Calculated properties

crystal  space group  system  theory  work function [eV]
Sr₃Mg₂ (110) surface  P4/mmm, #123  11.8 Å slab  r2SCAN  2.77
Y₂CuSe (100) surface  Cmcm, #63  11.6 Å slab  r2SCAN  2.80
V₂ZnN (11-20) surface  R-3m, #166  5.7 Å slab  r2SCAN  3.68
Mg4Pd5Au  P4/mmm  (101) surface, 12.6 Å film  HSE06  3.79
La₂AgCu (110) surface  Pmc2₁, #26  7.3 Å slab  BEEF-vdW  3.86
Ti₃Te₂  I4/mmm, #139  2D sheet, N = 2 layers  r²SCAN+rVV10  4.20
ZrPd₄Zn₅ (110) surface  P4/mmm, #123  6.5 Å slab  r²SCAN+SOC  4.47
RuPdAs (110) surface  F-43m, #216  12.1 Å slab  HSE06  4.80
Ta3Nb4Rh  P4/mmm  (110) surface, 11.5 Å film  r²SCAN+SOC  4.54
Mg₆RhAg₂ (0001) surface  P-3m1, #164  8.7 Å slab  BEEF-vdW  3.26
TiMo₃ (010) surface  P2₁/m, #11  8.8 Å slab  vdW-DF2  4.71
Mg₂PdSn₂  -  slab cut parallel to the (101) plane, roughly 9 angstroms thick, using the ordered phase's crystallographic axes, outermost magnesium atoms replaced by indium  SCAN+rVV10  4.31
MgTi₂C (11-20) surface  R3m, #160  7.7 Å slab  HSE06  3.40
Sc₄PdZnGa₂ (11-20) surface  R-3m, #166  7.0 Å slab  PBEsol  3.95
Pd₂Au₅Ag₂  -  slab cut parallel to the (001) plane, roughly 8 angstroms thick, using the ordered phase's crystallographic axes, outermost gold atoms replaced by copper  optPBE-vdW  4.61
Y₅Au₄Al (101) surface  P4/mmm, #123  13.9 Å slab  HSE06  3.50